DFT results

- ordered Cd0.5Zn0.5S in P3m1, (0001)-plane biaxial strain: +1%: PBE0@PBE calculated smallest direct gap 3.156 eV
- Ruddlesden-Popper strontium orthotitanate in I4/mmm, (001)-plane biaxial strain: +0.5%: r²SCANh calculated smallest direct gap 3.377 eV